Calculated properties

rhombohedral Pt3SeS5 (R3); HISS; calculated E_gap: 1.31 eV
tetragonal Ta4MoW5 (P4/mmm); AM05; near-Fermi-level density of states (DOS, window half-width ≈ 0.2 eV): 0.537 states/eV per atom
L12 TiPt3; vdW-DF2; ΔHf: -0.79 eV atom⁻¹
tetragonal InAl2P2Sb (I-4m2); PBEsol; elastic constant C13: 51.41 GPa; elastic constant C33: 98.44 GPa; elastic constant C44: 44.64 GPa; polycrystalline Poisson's ratio ν (Hill average): 0.279; empirical Vickers hardness estimate: 5.256 GPa; polycrystalline longitudinal sound velocity: 5.376 km s⁻¹
Hf2IrRh (Fm-3m); PET-OMat-S (machine-learned potential); ΔHf: -0.89 eV atom⁻¹
Ti2Ag2NiCuZn2 (P-4m2); r2SCAN (remark: doubtful: the k-mesh, or the interpolation on it, may be too coarse); cell length a: 4.339 Å; c-axis lattice parameter: 6.133 Å
rhombohedral Cd4HgS3Te2 (R3m); Stillinger-Weber (force field); elastic constant C44: 24.60 GPa; polycrystalline Poisson's ratio ν (Hill average): 0.290; polycrystalline longitudinal sound velocity: 3.812 km s⁻¹; speed of sound (shear waves, polycrystal): 2.075 km s⁻¹; Debye temperature from elastic constants: 226.3 K
orthorhombic LaAuSi (Pmmm); r2SCAN; average volume per atom: 23.3 A^3/atom